Calculated properties

Mo (molybdenum) (space group Im3̄m), complex of two manganese atoms replacing two molybdenum atoms, 108-site supercell, 2.78 Å apart, on lattice sites 2.73 Å apart, sharing no host neighbours, parallel moments | r2SCAN (remark: not checked against measurements; the functionals find different magnetic states; this functional magnetizes the host in some of these cells, perhaps spuriously) | energy of another magnetic state above this one (with antiparallel moments): 0.114 eV